Computed values

r2SCAN meta-GGA gives the (100) surface of Ti3AlC (Pm-3m) a surface energy of 2.07 J/m2. r2SCAN meta-GGA gives the (10-10) surface of ErPt5 (P6/mmm) a surface energy of 1.51 J/m2. DFT (PBEsol) predicts that the B2 IrSc(111) surface has a surface energy of 2.35 J/m2. r2SCAN meta-GGA predicts that the Zr5Si3N(10-10) surface (P63/mcm) has a surface energy of 2.03 J/m2. r2SCAN meta-GGA gives the pseudowollastonite-type strontium metasilicate(10-1) surface a surface energy of 0.73 J/m2. r2SCAN+rVV10 predicts that the Zr3Ge(130) surface (P42/n) has a surface energy of 2.09 J/m2. r2SCAN meta-GGA gives the Ga3Cu2Hf2(112) surface (Cmcm) a surface energy of 1.62 J/m2. r2SCAN meta-GGA gives the Pd4Ge(20-1) surface (P-1) a surface energy of 1.37 J/m2. r2SCAN meta-GGA gives the La11Y12SbO48(100) surface (Cm) a surface energy of 0.96 J/m2. r2SCAN+rVV10 gives the (130) surface of Hf3Si (P42/n) a surface energy of 2.35 J/m2. r2SCAN meta-GGA gives a (100) slab of eulytine (bismuth orthosilicate) a surface energy of 1.00 J/m2. r2SCAN meta-GGA gives the (22-43) surface of C40 TiSi2 (P6222) a surface energy of 1.85 J/m2. r2SCAN+rVV10 gives the (100) surface of Mg2Hg2CdSe5 (I-4m2) a surface energy of 0.46 J/m2. r2SCAN+D4 gives the HfLi2I6(01-15) surface (R-3) a surface energy of 0.13 J/m2. r2SCAN+rVV10 gives the CdPt2(211) surface (Fd-3m) a surface energy of 1.51 J/m2. r2SCAN meta-GGA gives the (102) surface of Fe11Os5 (P4/mmm) a surface energy of 3.01 J/m2. r2SCAN meta-GGA predicts that the (0001) surface of Fe3Pb2 (R-3m) (remark: perhaps lowered by a distortion) has a surface energy of 0.64 J/m2. r2SCAN+rVV10 gives the Zn2AgBO4(114) surface (I-42m) a surface energy of 1.29 J/m2. r2SCAN meta-GGA gives the (110) surface of TiRh3 (Pm-3m) a surface energy of 2.53 J/m2. r2SCAN+U gives the Fe8VO32P7(001) surface (P1) a surface energy of 0.62 J/m2. r2SCAN meta-GGA gives the (001) surface of Ag2CdSnSe3S (Cm) (remark: may be polar) a surface energy of 0.76 J/m2. r2SCAN meta-GGA predicts that the Ni2Ca3Ge3(010) surface (Cmcm) (no spin) has a surface energy of 0.62 J/m2. r2SCAN meta-GGA gives the Mn5Si2(101) surface (P41212) a surface energy of 1.75 J/m2. r2SCAN meta-GGA gives the Cu2Zr2Si3(110) surface (P4/nmm) a surface energy of 1.76 J/m2.